Calculated properties

We ran PET-OMAD-S (machine-learned potential) on HgZn3Se3Te (#160) and found that its elastic tensor component C44 is 19.26 GPa, its Poisson's ratio (Hill) is 0.325, its longitudinal wave velocity of the polycrystalline aggregate is 3.662 km/s, its polycrystalline shear wave velocity is 1.864 km/s and its Debye characteristic temperature from elastic data is 212.0 K.

When BeZnGe2N4 (#82) is calculated with PET-MAD-S 1.6+D3(BJ) (machine-learned potential), the elastic tensor component C44 is 182.5 GPa, the Poisson's ratio (Hill) is 0.228, the longitudinal wave velocity of the polycrystalline aggregate is 8.043 km/s, the polycrystalline shear wave velocity is 4.772 km/s and the Debye characteristic temperature from elastic data is 727.4 K.